Computed values

Calculations on the intermetallic Li2Sn5 (1 0 0) surface [P4/mbm, no. 127] (t_film = 15.2 Å) with DFT-PBEsol yield an average DOS within approximately ±0.2 eV of the Fermi level of 0.346 states/eV per atom. With DFT (LDA), we obtain for intermetallic CoNiRu [Imm2, no. 44] an average DOS within approximately ±0.2 eV of the Fermi level of 1.248 states/eV per atom and a mean carrier speed at the Fermi energy of 2.532 10⁵ m/s.